First-principles data

r2SCAN predicts that the (N(i)–Ti(Hf)) defect complex in m-HfO2 (charge +1, atom: N with 2 O at 1.44 to 1.48 Å, 1 Ti at 2.01 Å and 2 Hf at 2.64 to 2.94 Å, part of the defect) has a ground-state partial charge on nitrogen from Bader analysis of -0.07 e. r2SCAN predicts that the (Zr(Al)–Ga(Al)) defect complex in aluminum nitride AlN (charge +1, atom: N with 2 Al at 1.90 Å, 1 Ga at 1.97 Å and 1 Zr at 2.06 Å, 2.0 Å from the defect) has a ground-state partial charge on nitrogen from Bader analysis of -2.03 e and a Bader charge difference Δq of N (defective minus pristine crystal) of 0.38 e. r2SCAN on r2SCAN+rVV10 geometries gives an N atom (in NH2; bonded to 2 H, and to Ti of the surface) of the adsorbed product of the step NH3 → NH2* + H* (NH3 dissociates at a bond to H) on TiN(100) (clean surface) (adsorbate coverage of 0.86 per nm²) (remark: the program warned about the relaxation's electronic state; the product may have lower forms) an initial-state Bader charge of N (no core hole) of -1.32 e, an atoms-in-molecules (AIM) charge on N with the core vacancy present and its charge counted of -1.28 e and a Bader electrons gained by the adsorbate upon core-hole creation (overestimates the charge transfer) of 0.46. r2SCAN on r2SCAN+rVV10 geometries predicts that a surface N atom (bonded to H and Si, and to C of the adsorbate; donating an H bond to N; 0.6 Å below the adsorbate-free surface's top heavy atom) beside reacted 2,2,6,6-tetramethyl-3,5-heptanedione (enol) (inserted into a surface Si-N bond) on amorphous Si3N4 with 4.3 NH2 and 4.3 NH per nm² (coverage 0.43 per nm²) (remark: one small patch, and a learned potential made the glass; the surface is metastable, as it has a lower form; other products may be lower) has an initial-state Bader charge of N (no core hole) of -1.58 e and an atoms-in-molecules (AIM) charge on N with the core vacancy present and its charge counted of -1.40 e.